DFT results

Crystal & Space group & Functional & Remark & Result \\
\hline
Nb9AuIn & I4mm & r2SCAN & - & formation energy -0.1 eV/atom \\
R-3m PtCoO2(01-12) on P6/mmm YSi2(10-10) & - & r2SCAN+rVV10 & - & work of separation 2.34 J/m²; shortest distance across 1.79 Å; contact potential 0.687 eV \\
cubic KCl (110) on rhombohedral SrCN2 (01-12) & - & r2SCAN+rVV10 & - & work of separation 0.451 J/m²; shortest distance across 2.75 Å; interface dipole -0.344 eV \\
Fm-3m LiCl(100) on Fm-3m ZrO2(111) & - & r2SCAN+rVV10 with HSE06 band edges & - & valence offset (film less substrate) 0.0190 eV; conduction offset (film less substrate) 2.92 eV \\
P63/mmc Ta4AlC3(0001) on R-3c Al2O3(0001) & - & r2SCAN+rVV10 & - & shortest distance across 2.63 Å; interface dipole 1.34 eV \\
cubic HfC (100) on β′-NbRu (101) & - & r2SCAN+rVV10 & - & work of separation 2.89 J/m²; shortest distance across 2.24 Å; contact potential -0.246 eV \\
film of cubic Si (100) on rhombohedral RbLaO2 (0001), coincidence cell 3 & - & r2SCAN+rVV10 with HSE06 band edges & - & valence offset (film less substrate) 0.497 eV; conduction offset (film less substrate) -3.13 eV \\
hexagonal WB2 (10-12) on cubic PbS (100) & - & r2SCAN+rVV10 & - & shortest distance across 1.90 Å; interface dipole 0.955 eV \\
Pm-3m LuMg(100) on P63mc AlN(10-10), fit 2 & - & r2SCAN+rVV10 with HSE06 band edges & this method failed a lab check: a barrier's change between two metals on one substrate & electron barrier 2.31 eV; hole barrier 3.33 eV \\
film of cubic LiBr (100) on rhombohedral NaErS2 (10-14) & - & r2SCAN+rVV10 with HSE06 band edges & 4f levels left out & valence offset (film less substrate) -1.07 eV; conduction offset (film less substrate) 1.92 eV \\
rhombohedral Al2O3 (01-12) on tetragonal PtS (101) & - & r2SCAN+rVV10 & - & work of separation 0.850 J/m²; shortest distance across 2.24 Å; interface dipole -0.351 eV \\
C2/m TiO(20-1) on Fm-3m SrS(100), fit 2 & - & r2SCAN+rVV10 with HSE06 band edges & this method failed a lab check: a barrier's change between two metals on one substrate & electron barrier 0.548 eV; hole barrier 2.87 eV \\